First-principles data

We ran DFT-r2SCAN on a free-standing 2.94 nm thick (110) film of tetragonal molybdenum silicide (MoSi$_2$) (I4/mmm) (slab of 13 atomic layers, ordered N adlayer (5.6 atoms/nm²) on the top surface) (remark: not checked against measurements) and found that its adsorption energy per N atom (against ½ N2, negative if bound, without zero-point energy) is -0.62 eV.